Calculated properties

* the reaction AlH3(N(CH3)3)* → AlH3* + N(CH3)3* on Rh(111) precovered with 1.9 acac per nm², 1.57 nm² cell, acac: acetylacetonate: optB88-vdW//rev-vdW-DF2 (remark: the same calculation in rev-vdW-DF2 missed its lab check on clean surfaces' barriers; it may split as it lands; the barrier may be too high, as the path starts above the reactants' lowest state; only an estimate, as no saddle converged) activation energy from the adsorbed reactant 2.27 eV
* dissociation of adsorbed RuOF4 into adsorbed RuOF3 and F on NH-precovered Ru(0001) (7.9 NH per nm²), lateral cell area: 1.02 nm²: RPBE//rev-vdW-DF2 (remark: the layer rearranges into a higher form than its reference, and a lower one may exist; the barrier may be too high, as the path starts above the reactants' lowest state) activation energy from the adsorbed reactant 0.66 eV
* Ir(CH2CHCH2)(CO)3* → Ir(CH2CHCH2)(CO)2* + CO* on NH/Ir(111) (NH precoverage = 5.6 nm⁻²), lateral cell area: 1.61 nm²: RPBE//rev-vdW-DF2 (remark: a bond is so stretched that an adsorbate may be little more than its pieces; a ligand is bound by another atom than usual; the layer rearranges into a higher form than its reference, and a lower one may exist; an adsorbed state may be short-lived; the layer has a lower arrangement that the search missed; the search may have missed a lower arrangement of the layer) activation energy from the adsorbed reactant 0.05 eV